DFT results

an O vacancy with added N near the interface of amorphous Al2O3 on amorphous InGaZn4O7, 6.4 Å into the amorphous InGaZn4O7 from interface 1 by DFT (r2SCAN) (remark: one site in one model; a metastable level in HSE06; the glass itself may hold the carrier; includes a wider rearrangement of the stack; the same calculation in HSE06 missed its lab check) => ε(+3/+2) − E_VBM, a-InGaZn4O7 0.41 eV
nitrogen on the oxygen site near the interface of a-HfO2 on a-InGaZn4O7, 0.5 Å from interface 1 on the amorphous InGaZn4O7 side by TASK (remark: one site in one model; the glass itself may hold the carrier; the defect moves or rebonds away from this site; its depth differs with its charge; the same calculation in HSE06 missed its lab check) => ε(+5/+3) − E_VBM, a-InGaZn4O7 0.49 eV